compound	case	method	remark	infrared intensity (per cell, field normal to the surface) [km/mol]
(101) surface of α-cristobalite SiO2 with 4.9 Q³ silanols/nm²	band of the Ge-O stretch of OH bonded to Ge (one mode per cell) at the reacting site before the step Ge-O-H* + Hf(NMe2)4 → Ge-O-Hf(NMe2)3* + HNMe2 (earlier: GeCl4 binds at O-H and loses Cl as HCl, then H2O replaces the grafted group's Cl with OH, releasing HCl (three times)), cell covering 1.6 square nanometres	r²SCAN+rVV10	not checked against measurements	0.1